DFT results

crystal, symmetry, method, bulk modulus [GPa], experiment
triclinic Ni₇Al₂O₁₀, P-1, r²SCAN+U, 194, -
tetragonal yttrium oxytelluride, I4/mmm, r²SCAN+D4, 88, -
orthorhombic Be₂Al₃As₃Te₂, Imm2, r2SCAN, 67, -
AlP, P-3m1, r²SCAN+rVV10, 41, AlP (F-43m): bulk modulus = 95 GPa
CuMg24Zn4V3O32, Immm, r²SCAN+U, 171, -
rhombohedral Zr₄O₃, R-3m, r2SCAN, 151, -
tetragonal Ti₄NiAg₄, I4/mmm, r2SCAN, 120, -
monoclinic Sb₂SiO₅, C2/c, r2SCAN, 64, -
cubic ZrCu₂Zn, Fm-3m, r2SCAN, 137, -
monoclinic LaTa₂O₆, C2/m, r²SCAN+rVV10, 140, -
Ba3TiO5, P4/ncc, r²SCAN+U, 56, -
orthorhombic Sr₃PtHf₂O₉, Cmcm, r2SCAN, 149, -
rhombohedral Bi₆TaO₁₂, R-3, r2SCAN, 76, -
orthorhombic OsBeSi, Ama2, r2SCAN, 257, -
Sn(AsO4)(OH)·H2O, P-1, r2SCAN, 48, -
La3YS6, C2/m, r2SCAN, 41, -
Mg4W3TeO16, P2, r2SCAN, 147, -
trigonal KSc₂₉Zr₆As₂₈Te₁₄, P-3, r2SCAN, 24, -
AcBr3, P63/m, r²SCAN+rVV10, 30, -
monoclinic Cs₂Ba₄Ag₂Au₂₁, C2/m, r²SCAN+rVV10, 46, -
hexagonal YFe₃Co₂, P6/mmm, r2SCAN, 138, -
monoclinic GaSnI₄, C2/m, r2SCAN, 7, -
rhombohedral Y₃AlThGe₃O₁₄, R-3m, r2SCAN, 211, -
triclinic Os₂SbP₇, P1, r²SCAN+rVV10, 135, -